Computed values

- single Cr adatom on the Ni(100) surface: RPBE distance to the nearest Ni atom (at the easiest hop's saddle) 2.37 Å, height above the clean surface's outermost atom (at the easiest hop's saddle) 1.91 Å, Bader charge (at the easiest hop's saddle) 0.52 e, magnitude of its Hirshfeld spin moment (at the easiest hop's saddle) 4.31 μB